Computed values

formula & symmetry & theory & remark & energy of mixing from MoPt and WPt in the Pmma structure [meV/atom] \\
\hline
ordered Mo$_{0.25}$W$_{0.75}$Pt & Fmm2 & RPA@r2SCAN & - & 0.904 \\
ordered Mo$_{0.5}$W$_{0.5}$Pt & C2/m & BLYP & doubtful: it includes the strain energy of another functional's geometry & -2.075 \\